Simulation summary

Q: What does r²SCAN+rVV10 give for orthorhombic AgNpRbTe3 (space group Cmcm)?
A: The band centre from the valence band top (filled shells, Np 5f) is -0.88 eV, the electrons per atom (filled shells, Te 5s) is 1.7, the band centre from the valence band top (filled shells, Te 5s) is -10.23 eV, the electrons per atom (filled shells, Te 5p) is 4.6 and the band centre from the valence band top (filled shells, Te 5p) is -1.67 eV.

Task: estimate the r²SCAN shifted to the HSE06 gap+SOC result for tetragonal Ba2ClF2I (space group P4mm).
Answer: refractive index at 589 nm (across c) 1.82 and refractive index at 589 nm (along c) 1.80

Q: What does r2SCAN give for Sc2ZrZn6 (space group P6/mmm)?
A: The electrons per atom (filled shells, Sc 3d) is 2.2, the band centre from the Fermi level (filled shells, Sc 3d) is -1.66 eV, the electrons per atom (filled shells, Zr 4d) is 3.7, the band centre from the Fermi level (filled shells, Zr 4d) is -1.78 eV, the electrons per atom (filled shells, Zn 3d) is 9.9 and the band centre from the Fermi level (filled shells, Zn 3d) is -7.31 eV.

Task: estimate the r2SCAN result for monoclinic FPuSe (space group P21/m).
Answer: sizes of spin moments (with spin-orbit coupling, Pu) 4.33 μB

Task: estimate the r2SCAN result for tetragonal Hf4N4Sc (space group I4/m).
Answer: states at the Fermi level 0.32 per eV per atom

Q: What does r2SCAN give for tetragonal AlY3Zn2 (space group P4/mmm)?
A: The absorption of a small sphere in water (400 to 700 nm) is 14 μm²/μm³ and the absorption of a small sphere in water (700 to 1350 nm) is 4.6 μm²/μm³.

Task: estimate the r²SCAN+rVV10 result for monoclinic indium thioiodide (space group P21/c).
Answer: band centre from the valence band top (filled shells, I 5p) -1.25 eV

Q: What does r2SCAN give for Ba2Pd5Si4 (space group Fmmm)?
A: The plasma frequency is 4.05 eV, the rms Fermi velocity is 5.50 ×10⁵ m/s, the resistivity times mean free path is 17.1 ×10⁻¹⁶ Ω m², the lowest plasma frequency is 3.67 eV, the highest plasma frequency is 4.29 eV and the resistivity times mean free path along best axis is 15.0 ×10⁻¹⁶ Ω m².